When TiMoN₂ (space group P6̄m2) (biaxially strained by -1% in the (0001) plane) is calculated with TPSS, the N(E) within ~0.2 eV of EF is 0.518 states/eV per atom. We ran CHGNet 0.3.0 (machine-learned potential) on rock-salt ZrC (remark: without LO-TO splitting) and found that its highest optical phonon frequency at Γ is 349 cm^-1. Measurements on it find a zone-centre TO phonon of 13 THz, or 434 cm⁻¹ (zone-centre optical mode, TO and LO not distinguished). We ran GGA-PBE on Ni₆MgAlC₂ (space group P4/mmm) (biaxially strained by +3% in the (001) plane) and found that its lattice parameter a is 3.906 Å, its unit-cell parameter c is 7.471 Å, its mass per unit volume is 6.228 g/cm^3, its ⟨dNN⟩ is 2.063 Å, its min. Al–1NN distance is 2.598 Å and its longest Al–X distance (X = first-shell neighbor) is 2.762 Å. We ran PBE+U on LiCaMnF₆ (space group Cc) and found that its lattice parameter a is 5.116 Å, its cell parameter along the b axis is 9.174 Å, its unit-cell parameter c is 9.925 Å and its conventional unit-cell parameter β is 91.00 deg. When Na₄BaS₂Cl₂ (space group P4/mmm) is calculated with PET-MAD-S 1.6 (machine-learned potential), the E_f is -1.73 eV atom⁻¹. When NaLaZr₂O₆ (space group Imm2) is calculated with PBE0@PBE, the theoretical Eg^dir is 6.511 eV. We ran GGA-PBEsol on PtSTe (space group Cm) and found that its volume per atom is 21.3 Å3/atom. We ran PBE+D3 on Ga₄TeSeS₂ (space group P3m1) and found that its CBM effective mass is 0.13 m_e. When Mn2SSe (space group P3m1) is calculated with GGA-PBEsol (remark: not the ground state), the Fermi velocity averaged over the Fermi surface is 1.775 10⁵ m/s and the largest atomic spin magnetic moment is 4.211 μB. When cubic perovskite PbHfO₃ is calculated with GGA-PBEsol, the incompressibility is 181 GPa. Measurements on PbHfO3 (orthorhombic perovskite, Pbam) find a bulk modulus of 142 GPa. When In₂GaAl₂P₅ (space group Cm) is calculated with PBE+D3(BJ), the theoretical Eg^dir is 1.669 eV. When LiBeAs (space group P4/nmm) (+0.75% biaxial strain in the (110) plane) is calculated with GGA-PBE, the lowest Γ-point phonon frequency excluding acoustic modes (imaginary reported as negative) is 108.8 cm^-1, the average high-frequency dielectric constant is 9.272 and the long-wavelength refractive index n∞ averaged over polarisation directions is 3.045. We ran MACE-MPA-0 (machine-learned potential) on Zr₇C₃N₄ (space group C2/m) and found that its volume per atom is 12.5 Å3/atom. We ran GGA-PBEsol on LaPtBi (space group F4̄3m) (in the unit cell of LuPtBi) and found that its ⟨dNN⟩ is 2.850 Å and its average nearest-neighbor distance at the 4-coordinate La site is 2.850 Å. We ran GGA-PBE on a 2D sheet of BiSbS₃ (remark: doubtful) and found that its valence band maximum below the vacuum level is 6.13 eV. When Cr₄C₃N (space group Pm3̄m) is calculated with GGA-PBEsol (remark: not the ground state), the mass per unit volume is 6.456 g/cm^3, the ⟨dNN⟩ is 2.024 Å, the lattice parameter a is 4.049 Å and the average nearest-neighbor distance at the 6-coordinate Cr site is 2.024 Å.